r²SCAN ΔSCF predicts that an O atom (of a hydroxyl; neighbours In at 2.18 Å (which has 6 O), In at 2.19 Å (6 O); H at 0.981 Å; 0.98 Å from the defect) at interstitial H (charge +1; as a hydroxyl; nearest metals In at 2.7 Å, In at 2.7 Å, In at 2.7 Å, Ga at 3.0 Å and In at 3.3 Å) in amorphous In-Ga oxide (In:Ga = 1:1) (remark: a learned potential made the glass; without the cell's charged background, about 0.2 eV higher per unit of positive charge) has an O 1s binding energy relative to the average for oxygen in the defect-free film of 0.78 eV.

PBEsol ΔSCF on HSE06 geometries gives an O atom (bonded to 1 H at 0.96 Å, 1 Al at 1.90 Å and 1 In at 2.26 Å; bonded to the added H; 1.2 Å into the amorphous Al2O3 from the interface) at an O vacancy with added 2 H (charge +2; 0.1 Å into the amorphous Al2O3 from the interface) in a stack of amorphous Al2O3 film on amorphous InGaZn4O7 (remark: atoms' shifts narrowly missed their lab check; one small model of the interface; includes a wider rearrangement of the stack; atoms move off their sites) an O 1s core-level shift relative to the same atom in the defect-free structure of 1.67 eV, an initial-state O 1s binding energy shift relative to the same atom in the defect-free structure of 1.43 eV and a core-hole screening contribution to the O 1s shift with respect to the same atom in the absence of the defect of 0.24 eV.

HSE06 ΔSCF on r²SCAN geometries predicts that an O atom (neighbours Zn at 1.88 Å (which has 4 O), Zn at 1.88 Å (3 O), In at 2.05 Å (5 O); 2.49 Å from the defect) at an O vacancy holding one H (charge +1; as H on metal; the missing O was bonded to 1 In, 1 Ga and 1 Zn; nearest metals Ga at 1.7 Å, Zn at 2.1 Å, In at 2.3 Å, Zn at 2.8 Å and Zn at 3.0 Å) in amorphous InGaZnO4 (remark: not checked against measurements; a learned potential made the glass; without the cell's charged background, about 0.2 eV higher per unit of positive charge) has an O 1s binding energy relative to the average for oxygen in the defect-free film of -0.23 eV.

HSE06 ΔSCF predicts that an O atom (bonded to 2 Si at 1.62 Å with an angle of 121°; 5.1 Å into the amorphous SiO2 from the interface) in a stack of Si0.75Ge0.25(110)/SiO2 heterostructure with the Si0.75Ge0.25 epitaxially strained to Si (remark: atoms' shifts narrowly missed their lab check; one small model of the interface) has an O 1s core-electron binding energy shift (ΔCEBE), with the a-SiO2 interior average set to zero of -0.06 eV.